{"compound": "amorphous Ga2O3", "system": "Ga atom (with a share of the trapped electrons; neighbours O at 1.85, 1.87 and 1.90 Å; nearest metal Ga at 2.44 Å; 3.36 Å from the defect) at interstitial H (charge -1; as a hydroxyl; nearest metals Ga at 2.4 Å, Ga at 2.6 Å, Ga at 3.0 Å, Ga at 3.4 Å and Ga at 3.4 Å)", "method": "r²SCAN ΔSCF", "remark": "not checked against measurements; a learned potential made the glass; metals trap two of the electrons; includes a lasting rearrangement of the glass; without the cell's charged background, about 0.2 eV higher per unit of positive charge", "Ga 2p XPS binding energy shift vs. the mean over Ga atoms in the defect-free film [eV]": -1.16}
{"compound": "N on O's site near the interface of monoclinic HfO2(001) on amorphous SiO2", "system": "at a depth of 0.5 Å inside the monoclinic HfO2, measured from interface 2, bonded to 2 Hf and 1 Si", "method": "HSE06 hybrid DFT", "remark": "one site in one model; involves a charge at which the stack's own anions bond to each other; this method missed its lab check", "CTL (+2/+1) relative to the m-HfO2 VBM [eV]": 0.95, "(+2/+1) charge-state transition energy measured downward from the bottom of the monoclinic HfO2 conduction band [eV]": 4.73, "defect level (+2/+1) above E_V of a-SiO2 [eV]": 1.56, "E_C − E_t (+2/+1, a-SiO2) [eV]": 5.91, "CTL (+1/0) relative to the m-HfO2 VBM [eV]": 1.04, "(+1/0) charge-state transition energy measured downward from the bottom of the monoclinic HfO2 conduction band [eV]": 4.64}
{"compound": "amorphous Al2O3 (bare surface)", "system": "etch step CF4(g) → CF3 (on 1 Al and 1 O) + F (on 1 Al) (CF4 breaking its C-F bond), in-plane cell area of 1.11 nm²", "method": "r²SCAN+rVV10", "remark": "not checked against measurements; one patch of a glass that a learned potential made", "adsorption energy ΔE_ads of the unreacted species (more negative = more strongly bound) [eV]": -0.33, "product energy relative to the separated reactants [eV]": -2.51}
{"compound": "reaction Ir(MeCp)(chd)* → Ir(MeCp)* + chd* on Ir(211)", "system": "chd: 1,3-cyclohexadiene", "method": "harmonic transition-state theory on rev-vdW-DF2", "remark": "this method missed its lab check on barriers; an adsorbate's ring lies on the surface, and has nearly left its metal; DFT didn't follow the whole path; an earlier saddle may be higher", "log10(k_f/s⁻¹) at 200 °C": 7.2, "log10(k_f/s⁻¹) at 300 °C": 8.2, "log10(k_f/s⁻¹) at 400 °C": 8.9}
{"compound": "a shorted capacitor of polar (Pca21) Hf0.5Zr0.5O2 (001) between Ti-ended TiN(111) electrodes", "system": "8 cation planes thick, ordered alloy, rock-salt TiN strained to fit the film, abrupt single-domain model, polarization counted from cubic fluorite, with Ta in place of the metal of the electrode's first plane at its top interface", "method": "r²SCAN+rVV10", "remark": "not checked against measurements", "Δ[(φ_n,top + φ_n,bottom)/2] between polarization states (up − down) [eV]": 0.46, "energy difference between the two polarisation directions (upward minus downward) [J/m²]": -0.29, "bias V_TE on the top electrode for degenerate ±P states (linear approximation) [V]": 0.28}
{"compound": "intermediate formed when IrCl(CO)3 undergoes gas-phase ligand exchange with SiH(CH3)3 to yield IrH(CO)3 and SiCl(CH3)3", "system": "2S+1 = 1, sole reacting bonds present: Ir–Cl (reactant side), Ir–H (product side)", "method": "ωB97X-D3(BJ)", "Ir–Cl distance (bond broken in the reaction) [Å]": 2.39, "Ir-Cl Mayer bond order (bond broken by the reaction)": 0.67, "Si–H distance (bond broken in the reaction) [Å]": 2.66, "Si-H Mayer bond order (bond broken by the reaction)": 0.09, "d(Ir–H) for the bond formed by the reaction [Å]": 1.61, "Mayer bond order for the iridium–hydrogen bond established in the course of the reaction": 0.77}
{"compound": "β-Si3N4", "space_group": "No. 176", "system": "pair made of a Hf-for-Si substitution and a Mg-for-Si substitution, most stable configuration of each charge state", "method": "DD-r²SCAN", "remark": "not checked against measurements", "lowest principal value of the elastic dipole tensor for q = -2, E_F = E_VBM (positive = expansive) [eV]": 21.0, "intermediate principal double-force moment of the defect (elastic dipole, positive = expansive), charge -2, Fermi level at the top of the valence band [eV]": 37.2, "largest principal value of the elastic dipole tensor in charge state -2 with the Fermi level at the VBM (positive for lattice expansion) [eV]": 47.2}
{"compound": "regular O atom (as a self-trapping site) near the interface of amorphous HfO2 on amorphous InGaZn4O7", "system": "within a-HfO2, 3.6 Å beyond interface 2, first shell of 3 Hf", "method": "HSE06 hybrid DFT", "remark": "one site in one model; this method missed its lab check; includes rebonding", "vertical defect level above the valence band edge of amorphous InGaZn4O7, charge state +1 to 0 [eV]": 2.71, "energy gained by relaxing the defect in charge state 0 from the geometry of charge state +1 [eV]": 1.70, "mass-weighted displacement ΔQ between charge states +1 and 0 [amu^½ Å]": 7.6}
{"compound": "NbB2", "space_group": "No. 191", "system": "vacancy-mediated migration of Os, on the Nb sublattice, in a pair with one Nb vacancy", "method": "RPBE on r²SCAN geometries", "remark": "not checked against measurements; activation energies built on it missed their lab check", "E_m in the (001) plane [eV]": 4.47, "upper bound on the migration barrier for three-dimensional diffusion [eV]": 7.12, "highest transition-state energy among the impurity hops, referenced to the ground-state impurity–vacancy complex [eV]": 2.74}
{"compound": "amorphous In-Ga-Zn oxide (In:Ga:Zn = 5:1:6)", "system": "H atom (neighbours Zn at 1.71 Å (which has 4 O), In at 1.87 Å (5 O), Zn at 2.17 Å (3 O); nearest O at 2.62 and 2.63 Å) at interstitial H (charge -1; as H on metal; nearest metals Zn at 1.7 Å, In at 1.9 Å, Zn at 2.2 Å, Zn at 3.3 Å and Zn at 3.3 Å)", "method": "r2SCAN meta-GGA", "remark": "such values missed their lab check, which had only other elements; a learned potential made the glass; usually not the lowest form at this charge", "NQCC C_Q for ²H [MHz]": 0.067, "quadrupole asymmetry parameter η": 0.13}
{"compound": "aqueous conversion of [Mn(C2H7O7P2)(H2O)4]⁺ (octahedral, sextet, ligand bound by 2 phosphoryl O, protonated at alcohol O and phosphoryl O ×3) to [Mn(C2H7O7P2)(H2O)5]⁺ (octahedral, sextet, ligand bound by 1 phosphoryl O, protonated at alcohol O and phosphoryl O ×3)", "system": "balanced by liquid water; ligand, in any protonation state: 1-hydroxyethane-1,1-diphosphonate", "method": "r²SCAN-D4/SMD//B3LYP-D4 with no outer waters", "remark": "not checked against measurements", "ΔG° at 25 °C [kJ mol⁻¹]": 9.4}
{"compound": "O interstitial in amorphous In-Ga-O (In:Ga = 1:1)", "system": "where the defect of charge 0 is a peroxide species, first O coordinated to Ga at 1.91 Å and In at 2.38 Å, second to In at 2.12 and 2.13 Å, E_F at the bottom of the conduction band, with respect to 1/2 O2", "method": "HSE06 hybrid DFT", "remark": "a learned potential made the glass; not checked against measurements, and a related check on crystals missed; a single hole may be bound too weakly; one site in one model", "formation energy of the defect in the -1 charge state [eV]": 0.71}